WIr3 on CdS(10-10) | DFT-r2SCAN | interface energy E_int 1.60 J/m²